At the HSE06 hybrid DFT level, Rb2K3TlF6 in C2/m shows a calculated Eg of 5.3 eV.
At the HSE06 hybrid DFT level, Rb2CoF4 in I4/mmm shows a calculated Eg of 5.1 eV.
At the HSE06 hybrid DFT level, Li3ZrV2Se6 in C2/m shows a calculated Eg of 1.1 eV.
According to HSE06 hybrid DFT, EuNpO4 in C2/c has a calculated Eg of 2.6 eV.